Calculated properties

Sc4Ni2InSi4 (C2/m) | isotropic Eliashberg theory in r²SCAN | r2SCAN superconducting transition temperature from isotropic Eliashberg theory including any spin-orbit correction: 0.0 K
MgOsO4 (Cmmm) | r²SCAN | bulk modulus B: 168 GPa
ScAsTe (Pnma) | HSE | calculated E_g (direct): 0.61 eV | calculated energy gap including spin-orbit interaction: 0.46 eV | density: 6.18 g/cm³ | signed distance to the hull of all other phases (positive above): 37 meV atom⁻¹
InO4Pa (I4_1/amd) | r²SCAN | calculated E_gap: 2.86 eV